First-principles data

Calculations on an O atom (bonded to 2 In and 1 Zn; to 2 In and 2 Zn without the defect; 2.60 Å from the defect) at interstitial H (charge -1; as a hydroxyl; nearest metals Zn at 2.3 Å, Zn at 2.4 Å, In at 2.5 Å, Zn at 2.8 Å and Zn at 3.1 Å) in amorphous indium gallium zinc oxide with an atomic ratio of In:Ga:Zn = 1:1:2 with r2SCAN (remark: not checked against measurements; a learned potential made the glass; metals trap two of the electrons, and in HSE06 such forms are almost never as stable as charge +1; without the cell's charged background, about 0.2 eV higher per unit of positive charge; with the core hole its sign may differ) yield an initial-state O 1s core-level shift (CLS) from the mean O binding energy in the defect-free film of -0.58 eV and a change in the atom's initial-state O 1s binding energy on introducing the defect of -0.77 eV.